1. Ba2 Ga1 Nb1 O6 (P4/mmm): r2SCAN lowest optical phonon at the zone centre (negative if imaginary) -91.67 cm⁻¹